Calculated properties

## monoclinic lithium neptunium oxide LiNpO4 in C2/m, NSP calculation
r2SCAN results
ΔEf: -2.6 eV/atom